DFT results

Mg3Zn5S5Te3 (P3m1, no. 156), Sb-for-S substitution (site 5 of 5), 1 out of 15
functional: r²SCAN
lattice constant a: 4.104 Å
lattice constant c: 26.89 Å
mean distance from the doped site to its 4 nearest neighbours: 2.610 Å
change in volume per atom: 1.498 %

Cu4Zn4Al (I4/mmm, no. 139), (110) slab, 11.0-Å-thick slab
functional: LDA
remark: doubtful: it includes the strain energy of another functional's geometry
surface energy: 1.6 J/m2

B11 TiAg (P4/nmm, no. 129)
functional: rMS-RPBEl
density of states within about 0.4 eV of the Fermi level: 0.531 states/eV per atom

Fe4Pt5Ni (P4/mmm, no. 123), (110) slab, 7.6-Å-thick slab
functional: PBEsol
net magnetic moment: 1.4 μB/atom

Zr3Nb2N5 (C2/m, no. 12)
functional: r²SCAN
lattice constant a: 10.67 Å
lattice constant b: 3.193 Å
lattice constant c: 7.771 Å
density: 7.612 g/cm³
mean distance to the nearest neighbour: 2.225 Å
β of the conventional cell: 119.2 °

Sr2PdIn2, (001) film, ≈11-Å-thick layer, indices in the ordered crystal's lattice basis
functional: TASK
density of states within about 0.2 eV of the Fermi level: 0.672 states/eV per atom

Zr4In2N (I41/amd, no. 141), (001) slab, 13.8-Å-thick slab
functional: r²SCAN+D3(BJ)-ATM+SOC
density of states within about 0.2 eV of the Fermi level: 0.674 states/eV per atom

rutile IrO2, Sr-for-Ir substitution, 1 out of 8
functional: r²SCAN
density of states within about 0.4 eV of the Fermi level: 0.546 states/eV per atom